{"compound": "ordered Cd0.2Zn0.8O", "space_group": "R3m, No. 160", "system": "+3% biaxial strain in the (0001) plane, other dimensions held", "method": "hybrid DFT (HSE06)", "remark": "without LO-TO splitting", "highest zone-center phonon frequency [cm⁻¹]": 553}
{"compound": "Sn3Si6C", "space_group": "Imm2, No. 44", "system": "+2% biaxial strain in the (001) plane", "method": "PET-OMat-S (machine-learned potential)", "volume [Å³ per atom]": 23}